Simulation summary

an adatom of Sb on free-standing monolayer 2H-WSe2; r²SCAN+rVV10 (remark: such values missed their lab check); transition level above valence band (+1/0) 0.10 eV; transition level below conduction band (+1/0) 1.60 eV; transition level relative to the vacuum level (+1/0) -5.24 eV; transition level above valence band (0/-1) 1.88 eV; transition level below conduction band (0/-1) -0.18 eV; transition level relative to the vacuum level (0/-1) -3.46 eV
lone gold adatom on suspended monolayer 1H-MoTe₂ with a molybdenum monovacancy; r²SCAN+rVV10 (remark: not checked against measurements; a trap on the path costs more to leave; leaving the opening costs more); barrier to pass through the sheet from where it lands 0.55 eV
amorphous In-Ga-Zn oxide (In:Ga:Zn = 2:1:2), O atom (bonded to 3 In and 1 Ga; 3.07 Å from the defect) at interstitial H (charge -1; as a hydroxyl; nearest metals Zn at 2.5 Å, In at 2.6 Å, Ga at 2.6 Å, Zn at 2.6 Å and Zn at 2.7 Å); r2SCAN (remark: such values missed their lab check; a learned potential made the glass; it may ionize in a larger cell; metals trap two of the electrons, and in HSE06 such forms are almost never as stable as charge +1); quadrupole coupling C_Q of ¹⁷O -4.65 MHz; field-gradient asymmetry η 0.14
tetragonal P42/nmc Hf₀.₅Zr₀.₅O₂ with Al and W substituting 6.25% and 3.12% of the cations, respectively, stress-free, one quasi-random Zr15Hf14Al2WO64 cell; r2SCAN (remark: not checked against measurements; the tetragonal cell is distorted, and is tetragonal only on average); shortest edge of the pseudocubic cell 5.060 Å; middle edge of the pseudocubic cell 5.064 Å; longest edge of the pseudocubic cell 5.264 Å
cubic NiAl (space group #221), under a constant hydrostatic pressure of 4 GPa, in tension along [100], other stresses relaxed, stress and strain counted from the hydrostatic state; RPBE; true tensile stress (at 1% tensile strain) 0.97 GPa; true tensile stress (at 2.5% tensile strain) 2.16 GPa; true tensile stress (at 5% tensile strain) 3.76 GPa; true tensile stress (at 7.5% tensile strain) 5.09 GPa; true tensile stress (at 10% tensile strain) 6.25 GPa; true tensile stress (at 12.5% tensile strain) 7.27 GPa
β-Si₃N₄, Si on the N site neighboring a H interstitial, charge +1, spin 1/2, on the N site with 3 Si at a mean 1.74 Å, about Cs symmetry, nucleus: Si with 3 N at 1.72 to 1.75 Å and 1 Si at 2.19 Å, 2.19 Å from the atom with the most spin, mean of 2 alike; r²SCAN on HSE06 geometries (remark: this charge is never the stable one); net spin on the atom (in its Voronoi cell) 0.030 electrons
hexagonal C (space group #194), graphitic structure, in shear on (0001) along [2-1-10], other stresses relaxed; rev-vdW-DF2 (remark: not checked against measurements; so low a stress is rough, and there may be a later peak); engineering shear strain at the peak stress 8.8 %
cubic Cu (space group #225), (11 -1 1) surface, unreconstructed, vicinal to (100); LDA on rescaled PBEsol geometries (remark: not checked against measurements); work function 4.86 eV
dipolar dissociation (DD) channel e⁻ + NbBr₅ → Br⁻ + [NbBr₄]⁺ + e⁻ (gas phase); r²SCAN-D4//ωB97X-D3(BJ) (remark: not checked against measurements); thermochemical threshold energy at 0 K 6.36 eV
interstitial O in a stack of amorphous ZrO2 between TiN(001) electrodes, 2.0 Å from the electrode's outer plane at interface 2, 8.6×10¹³ per cm²; HSE06 (remark: one site in one model; the defect moves or rebonds away from this site; includes a wider rearrangement of the stack; not checked against measurements); formation energy at the electrode's Fermi level (against O2 molecules) -4.64 eV
dissociation of adsorbed CHC into adsorbed C2 and H on Mo/N-terminated β-Mo₂N(001); r²SCAN+rVV10//rev-vdW-DF2 (remark: the same calculation in rev-vdW-DF2 missed its lab check); activation barrier from the adsorbed reactant 1.01 eV
TS1 for Zr-O cleavage of Zr(OH)₃-OZr(OH)₃ (ZrO₂ cluster model) by aqueous F⁻, 3 further explicit waters, etchant at 1 mol/L, a path on which the metal first binds the new group; at this point: Zr-F forms; B3LYP-D4/C-PCM; Zr-O distance (bond to the leaving group) 2.147 Å; magnitude of the imaginary frequency 102 cm-1; Zr-F distance (forming bond) 3.163 Å; angle between the forming bond and the bond to the leaving group 79 degrees
wurtzite AlN with Nd on 8.33% of the cation sites, stress-free, one quasi-random Al44Nd4N48 cell, uniform polarization reversal through the layered hexagonal structure; HSE06 on r²SCAN+rVV10 geometries (remark: not checked against measurements); switching barrier 253.9 meV per formula unit
(La, Al) co-substituted perovskite SrTiO₃ (1 La on Sr sites and 1 Al on Ti sites per 4 formula units), lowest arrangement found, (001) film at +1% biaxial strain, space group P1, pseudocubic axes a ≤ b; PBEsol on r²SCAN+rVV10 geometries (remark: not checked against measurements; for one orientation of the dopants); mean Born effective charge of Sr along a 2.57 e; mean Born effective charge of Sr along b 2.58 e; mean Born effective charge of Sr along c 2.61 e; mean Born effective charge of La along a 4.41 e; mean Born effective charge of La along b 4.14 e; mean Born effective charge of La along c 4.19 e
cubic Si (space group #227), In on Si's site at the 90° Shockley partial, Burgers vector 1/6⟨112⟩, line along ⟨110⟩, glide plane (111), core structure: glide set, with the single-period reconstruction, one defect per 15.4 Å of line; HSE06 on r²SCAN geometries (remark: not checked against measurements); most stable charge state (at the core, Fermi level at mid-gap) -1 e; most stable charge state (in the bulk, Fermi level at mid-gap) -1 e; transition level above the bulk valence band (+1/-1, at the core) 0.17 eV; transition level above the bulk valence band (0/-1, in the bulk) 0.13 eV
dangling bond on a Si atom back-bonded to two Si atoms and one Ge atom near the interface of nitrided SiO₂ with Si₀.₇₅Ge₀.₂₅(110) pseudomorphically strained to Si, 0.9 Å into the Si0.75Ge0.25 from interface 2, total charge 0, reaction: Si• + H2 → Si-H + H; r²SCAN+rVV10 (remark: one path at one site in one model; the released atom ends up bonded, not free; the same calculation in HSE06 missed its lab check); energy of the initial state relative to the neutral dangling bond alone and H2 in the gas -0.13 eV; energy of the transition state relative to the neutral dangling bond alone and H2 in the gas 0.78 eV; energy of the final state relative to the neutral dangling bond alone and H2 in the gas 0.21 eV; reaction energy from separated reactants to separated products 1.21 eV
β-Ga₂O₃(010) slab with a fluorinated surface holding 11.6 F per nm², reaction Ga* + 3 F* + 2 CH4(g) → Ga vacancy + GaF(CH3)2(g) + 2 HF(g) at a top Ga atom (originally bonded to 3 F and 2 O), 1.37 nm² cell; r²SCAN+rVV10 (remark: this method missed its lab check on which materials etch; the surface is metastable, as it has a lower form); overall reaction energy per atom removed 6.60 eV
a 5-layer stack of BN in Ab Bc Cb Bc Ca stacking, sites lettered from the bottom, anions in capitals; HSE06 on r²SCAN+rVV10 geometries (remark: not checked against measurements); mean electrostatic potential at layer 2's atoms minus layer 1's (from the bottom) 132.4 mV; mean electrostatic potential at layer 3's atoms minus layer 2's (from the bottom) 4.1 mV; mean electrostatic potential at layer 4's atoms minus layer 3's (from the bottom) 0.3 mV; mean electrostatic potential at layer 5's atoms minus layer 4's (from the bottom) 89.4 mV
polar o-HfO₂ co-doped on the cation sublattice with La (6.25%) and Ta (6.25%), (001) film at -2% biaxial strain, one quasi-random Hf28La2Ta2O64 cell, single domain, axis 1 the long one and 3 along the polarization as counted from fluorite; r2SCAN (remark: not checked against measurements); piezoelectric constant e33 -0.79 C/m²; piezoelectric constant e31 -1.17 C/m²; piezoelectric constant e32 -1.32 C/m²; piezoelectric constant e15 -0.06 C/m²; piezoelectric constant e24 0.85 C/m²
S substituting for W at the coincidence interface of tetragonal WSi2(110) with Si-terminated 3C-SiC(111), one solute atom per 0.71 nm², matched at 4:9 surface cells, rotated by 0.2°, SiC strained by -1.7% and -2.5%; r2SCAN (remark: not checked against measurements; an idealized interface, with no sites tried inside the SiC; the solute relaxes over 1 Å off that site); segregation energy from a substitutional site in bulk WSi2 (negative if bound) (most stable site) -4.05 eV
amorphous InGaZnO4 of low density (5.53 g/cm³), O atom (bonded to 2 In and 1 Zn; 3.47 Å from the defect) at an O vacancy (charge +2; the missing O was bonded to 3 In; nearest metals In at 2.3 Å, In at 2.4 Å, In at 3.0 Å, Ga at 3.5 Å and In at 3.6 Å); r2SCAN (remark: not checked against measurements; a learned potential made the glass; includes a lasting rearrangement of the glass; without the cell's charged background, about 0.2 eV higher per unit of positive charge; with the core hole its sign may differ); initial-state O 1s binding-energy shift (relative to its element's mean in the defect-free film) -0.10 eV; initial-state O 1s binding-energy shift (relative to the same atom without the defect) 0.13 eV
gaseous CCl2Br2⁻, doublet, anion of: dibromodichloromethane; ωB97X-D3(BJ); lowest Hirshfeld spin population on one Br atom 0.07; highest Hirshfeld spin population on one Br atom 0.32
OSG (SiCOH) with two methyl groups per three Si atoms (modeled as Si₂₇C₁₈O₄₅H₅₄), reaction Si-O + HBr → Si-Br + H-O of one molecule with one Si-O bond, at one 1.64 Å bond picked for a low product, with the attacked Si bonded to 3 O and 1 C, and the leaving O to 2 Si at an angle of 134° to the bond; r²SCAN+rVV10 (remark: barely checked against measurements; the glass is a bond-switching model; probably about 0.2 eV too low, to judge by coupled cluster on molecules); transition-state energy (relative to the free gas and the empty glass) 1.16 eV; activation barrier (from the molecule's lowest state beside the bond) 1.33 eV
SiClI₃* on Si-terminated HfSi(210) (cell axes b < c < a); optB88-vdW//rev-vdW-DF2 (remark: the same calculation in rev-vdW-DF2 missed its lab check on binding energies; an adsorbate has partly split; a pose with a barely broken bond is lower; some starts fell apart, so it may be short-lived); harmonic free energy of adsorption at 10 Pa (200 °C) -1.82 eV; harmonic free energy of adsorption at 10 Pa (300 °C) -1.56 eV; harmonic free energy of adsorption at 10 Pa (400 °C) -1.30 eV
bare TiN(100) versus amorphous Si3N4 with 4.3 NH2 and 4.3 NH per nm², initial uptake of bis(ethylcyclopentadienyl)ruthenium after the inhibitor 1,3-dimethylimidazol-2-ylidene (100 Pa; a full layer wherever it stays), precursor at 10 Pa; transition-state theory on optB88-vdW//r²SCAN+rVV10 (no better than guessing on published processes) (remark: r2SCAN+rVV10 missed its lab check on sticking probabilities; first steps on ideal surfaces, not a film's selectivity; one patch of a glass that a learned potential made; the limits are for a further step that takes 1 s or no time; the slab has a lower form; this approach missed its lab check on selectivity; uptake on Si3N4 is rough; uptake on TiN(100) is rough); lower limit of log10 of the uptake rate on TiN(100) over that on Si3N4 (150 °C) 14.2; upper limit of log10 of the uptake rate on TiN(100) over that on Si3N4 (150 °C) 17.1
reaction IrO(Cp)* → IrO* + (Cp)* on Ir(111); RPBE//rev-vdW-DF2 (remark: this method puts whole depositions too far uphill); reaction energy (each species adsorbed separately) -0.66 eV
a-In–Ga–Zn–O with cation ratio In:Ga:Zn = 1:1:2, O atom (bonded to 1 In, 1 Ga and 1 Zn at 1.78 to 2.10 Å), defect-free, quenched sample 5; HSE06 on r²SCAN geometries (remark: such values missed their lab check; a learned potential made the glass; the sign means little, as η is near 1); quadrupole coupling C_Q of ¹⁷O -4.31 MHz
bare Mo(110), reaction Mo(NtBu)2(NMe2)2 → Mo(NtBu)2(NMe2)* + NMe2* (Mo(NtBu)2(NMe2)2 = bis(tert-butylimido)bis(dimethylamido)molybdenum) at a full inhibitor layer of butylphosphonic acid (bound by BuPO3H2 → PC4H10O3* + ½ H2; 5.9 per nm²), 1.54 nm² cell, gas at 10 Pa; transition-state theory on rev-vdW-DF2//r²SCAN+rVV10 (remark: not checked against measurements; a structure isn't fully relaxed; a surface atom is drawn up, over an unknown barrier; an inhibitor lifts off the surface, over an unknown barrier; from a constrained structure, not a true saddle; includes a rearrangement of the surface; its electronic state is in doubt; the final products' energy is unknown; the inhibitors move aside, over an unknown barrier; with estimated vibrations); log10 of the net rate per site in s⁻¹, ignoring competing reactions (150 °C) -55.7; log10 of the net rate per site in s⁻¹, ignoring competing reactions (250 °C) -46.5; log10 of the net rate per site in s⁻¹, ignoring competing reactions (350 °C) -40.2
gas-phase dissociative ionization e⁻ + La(vinyl)Cl2 → LaCl2⁺ + C2H3 + 2 e⁻; r²SCAN-D4//ωB97X-D3(BJ) (remark: not checked against measurements); thermochemical threshold energy at 0 K 9.13 eV
gas-phase reaction SiH3Cl → SiHCl + H2; PBE0-D3(BJ); reaction enthalpy at 298 K 206.2 kJ/mol; reaction entropy at 298 K and 1 bar 131 J/(mol K)
cubic TaC (space group #225), vacancy-assisted Si migration, on C's site, paired with a vacancy of C; HSE06 on r²SCAN geometries (remark: not checked against measurements; a hybrid on so coarse a k-mesh is unreliable in a metal; activation energies built on it missed their lab check); migration barrier (in all three dimensions) 3.33 eV; top of the highest hop in which the guest moves (above the lowest guest-vacancy pair) 3.33 eV
ZnEt2 adsorbed on bare Si0.5Ge0.5(100), with buckled dimers (p(2×2)), coverage 0.82 per nm², reacted: split into ZnC2H5 (on Ge) and C2H5 (on Si), 1 Zn-C bond opened; HSE06-D3//r²SCAN+rVV10 (remark: the same calculation in r2SCAN+rVV10 missed its lab check; one random arrangement of the alloy; other products may be lower); reactive adsorption energy from the gas (negative if exothermic) -2.98 eV